Calculated properties

crystal & space group & system & functional & remark & surface energy per unit area [J m⁻²] \\
\hline
Sc₂LaNO₂ & P3̄m1, trigonal & (112̄0) facet, 9.7 Å thick layer & SevenNet-l3i5 (machine-learned potential) & - & 1.03 \\
GaCo₂Ir & F4̄3m, cubic & (110) facet, 6.2 Å thick layer & DFT (PBEsol) & - & 2.07 \\
NdTeCl & P4/nmm, tetragonal & (001) facet, 8.0 Å thick layer & PBEsol+SOC & - & 0.46 \\
Ag₈Pd & I4/mmm, tetragonal & (110) facet, 12.1 Å thick layer & r²SCAN+SOC & doubtful: it includes the strain energy of another functional's geometry & 1.01 \\
Ti2NbMoC4 & R-3m & (11-20) surface, 6.1 Å film & r2SCAN meta-GGA & - & 3.28 \\
CuHfSc₂ & P4/mmm, tetragonal & (110) facet, 6.7 Å thick layer & HSE06 hybrid DFT & doubtful: it includes the strain energy of another functional's geometry & 1.42 \\
Pd₂PtTe₆ & R3̄, rhombohedral & (101̄0) facet, 8.1 Å thick layer & HISS & doubtful: it includes the strain energy of another functional's geometry & 0.67 \\
InHf₅ & P6̄2m, hexagonal & (101̄0) facet, 9.4 Å thick layer & MACE-MPA-0 (machine-learned potential) & - & 1.97 \\
Na5InO4 & Pmmn & (010) surface, 11.4 Å film & MACE-MPA-0+D3(BJ) (machine-learned potential) & - & 0.92 \\
AlIn₃O₆ & P6̄m2, hexagonal & (112̄0) facet, 3.4 Å thick layer & r²SCAN+rVV10 & - & 1.14 \\
Hg₃SSe₂ & Cc, monoclinic & (010) facet, 12.8 Å thick layer & DFT-LDA & doubtful: it includes the strain energy of another functional's geometry & 0.34 \\
FeHfGe & P4/nmm, tetragonal & (001) facet, 6.2 Å thick layer & DFT (PBEsol) & - & 1.27 \\
SnCuAg & I4/mmm, tetragonal & (100) facet, 6.2 Å thick layer & DFT (PBEsol) & - & 0.93 \\
AlWO₄ & C2/m, monoclinic & (110) facet, 14.5 Å thick layer & MS0 & doubtful: it includes the strain energy of another functional's geometry & 1.54 \\
GaGe₂Bi & I4̄2d, tetragonal & (110) facet, 4.2 Å thick layer & r²SCAN+SOC & - & 0.65 \\
Cu2SiS3 & Imm2 & (010) surface, 10.8 Å film & DFT-LDA & doubtful: it includes the strain energy of another functional's geometry & 0.41 \\
Co₃Fe₂ & R3̄m, rhombohedral & (101̄1) facet, 6.4 Å thick layer & MACE-MPA-0 (machine-learned potential) & not the ground state & 2.40 \\
Au₄Ni & I4/m, tetragonal & (110) facet, 13.4 Å thick layer & DFT (PBEsol) & - & 1.40 \\
SnMg₂SrSi & I4mm, tetragonal & (100) facet, 9.2 Å thick layer & r2SCAN meta-GGA & - & 0.86 \\
BiIn₃Se & P2₁/m, monoclinic & (001) facet, 9.6 Å thick layer & PET-OMAD-S (machine-learned potential) & - & 0.36 \\
Zn₄Rh₅Mg & P4/mmm, tetragonal & (110) facet, 4.2 Å thick layer & r2SCAN meta-GGA & - & 1.82 \\
Tl2RuCl2Br4 & C2/m & (110) surface, 11.3 Å film & PET-OMat-S (machine-learned potential) & - & 0.02 \\
Sn₄NiPd & P2₁/c, monoclinic & (010) facet, 10.4 Å thick layer & r2SCAN meta-GGA & - & 0.70 \\
Ag₅Pt & P6̄2m, hexagonal & (101̄0) facet, 17.0 Å thick layer & DFT (PBEsol) & - & 1.18 \\
Ag6Al & C2/m & (001) surface, 12.6 Å film & DFT (PBEsol) & - & 1.22 \\
YIr2P2 & P4/nmm & (100) surface, 8.2 Å film & HISS & doubtful: it includes the strain energy of another functional's geometry & 1.45 \\
CaIr2B2 & Fddd & (010) surface, 9.2 Å film & SevenNet-0 (machine-learned potential) & - & 1.38 \\
NiPdGe₂ & P2₁/m, monoclinic & (010) facet, 7.0 Å thick layer & r2SCAN meta-GGA & - & 1.38 \\
PtMo₂C & P3̄m1, trigonal & (101̄0) facet, 5.0 Å thick layer & r²SCAN+SOC & - & 2.21 \\
PbNiF₆ & R3̄, rhombohedral & (101̄0) facet, 4.5 Å thick layer & DFT (PBEsol) & - & 0.32 \\
NiTi & Pnma & (010) surface, 6.1 Å film & mBEEF & doubtful: it includes the strain energy of another functional's geometry & 2.31 \\
PtCoFe₂B₂ & Fmm2, orthorhombic & (110) facet, 5.5 Å thick layer & DFT (PBEsol) & - & 2.49 \\